[DFT-r2SCAN] YNi2In5 [Immm]: interband ε2 at 0.5 eV = 36, interband ε2 at 0.75 eV = 38, interband ε2 at 1 eV = 37, interband ε2 at 1.25 eV = 30, interband ε2 at 1.5 eV = 30, interband ε2 at 2 eV = 25